Simulation summary

crystal, case, functional, remark, result
a free-standing (101) film of 8 cation layers cut from polar orthorhombic (Pca21) HfO2, "polar axis c, with 2 × (O replaced by 2 F) on each face per 36 Å² cell", r2SCAN+rVV10, not checked against measurements; it may have no barrier to the lower form; only metastable, cation layer 1–2 spacing (numbering from the +P face) 1.828 angstrom; cation layer 2–3 spacing (numbering from the +P face) 1.811 angstrom; cation layer 3–4 spacing (numbering from the +P face) 1.814 angstrom; cation layer 4–5 spacing (numbering from the +P face) 1.869 angstrom; cation layer 5–6 spacing (numbering from the +P face) 1.807 angstrom; cation layer 6–7 spacing (numbering from the +P face) 1.891 angstrom
"t-Hf0.5Zr0.5O2 (110) slab in vacuum (P42/nmc, 6 cation layers)", "cations ordered in alternating Hf and Zr planes, 1 NH3 added to each face of the 26 Å² surface cell, Miller indices for a 3.6 × 3.6 × 5.2 Å cell", r2SCAN+rVV10, not checked against measurements; it may have no barrier to the lower form; only metastable, "cation sublattice layer spacing L1–L2 (L1 at the surface, both faces averaged) 2.569 angstrom; cation sublattice layer spacing L2–L3 (L1 at the surface, both faces averaged) 2.502 angstrom; cation sublattice layer spacing L3–L4 (L1 at the surface, both faces averaged) 2.594 angstrom"
unsupported 4-cation-layer ZrO2 (-111) slab cleaved from the monoclinic P21/c phase, nothing adsorbed on either face, r2SCAN+rVV10, not checked against measurements, "cation sublattice layer spacing L1–L2 (L1 at the surface, both faces averaged) 3.178 angstrom; cation sublattice layer spacing L2–L3 (L1 at the surface, both faces averaged) 3.169 angstrom"